First-principles data

r2SCAN predicts that B2 ThSb (remark: the magnetic order is undecided) has a magnetic moment per atom of 0.35 μB/atom.
r2SCAN predicts that W4MnSi2 [P21/m] has a magnetic moment per atom of 0.00 μB/atom.
r2SCAN predicts that Sc7Ni3P3S5 [Pm] has a magnetic moment per atom of 0.00 μB/atom.
r2SCAN predicts that monoclinic hafnium molybdenum oxide HfMo2O6 [P21, #4] has a magnetic moment per atom of 0.00 μB/atom.
r2SCAN gives tetragonal barium tantalum gallium nitride BaTa3GaN [P4/nmm, #129] a magnetic moment per atom of 0.00 μB/atom.
r2SCAN+rVV10 gives orthorhombic silver niobium sulfide Ag2Nb2S5 [Pnma, #62] a magnetic moment per atom of 0.00 μB/atom.
r2SCAN predicts that monoclinic gallium ruthenium oxide Ga5RuO4 [C2/m, #12] has a magnetic moment per atom of 0.00 μB/atom.
r2SCAN+rVV10 gives orthorhombic Cu2ZnSiTe4 [Pmn21, #31] a magnetic moment per atom of 0.00 μB/atom.
r2SCAN+U gives orthorhombic scandium titanium oxide Sc2TiO5 [Cmc21, #36] a magnetic moment per atom of 0.00 μB/atom.
r2SCAN gives tetragonal barium vanadium molybdenum arsenide Ba2V3MoAs4 [P4/nmm, #129] a magnetic moment per atom of 0.00 μB/atom.
r2SCAN+rVV10 gives trirutile Bi2MgO6 a magnetic moment per atom of 0.00 μB/atom.
r2SCAN+U+rVV10 predicts that tetragonal lead titanium oxide Pb3TiO4 [P42/mbc, #135] has a magnetic moment per atom of 0.00 μB/atom.
r2SCAN predicts that Mo7C2 [Cmc21] has a magnetic moment per atom of 0.00 μB/atom.
HSE06 gives tetragonal Cu2RhIrRe2S8 [I-42m, #121] a magnetic moment per atom of 0.00 μB/atom.
r2SCAN+D4 predicts that As2Te3 [R3c] has a magnetic moment per atom of 0.00 μB/atom.
r2SCAN predicts that tetragonal tantalum gold germanide Ta2Au2Ge [P4/n, #85] has a magnetic moment per atom of 0.00 μB/atom.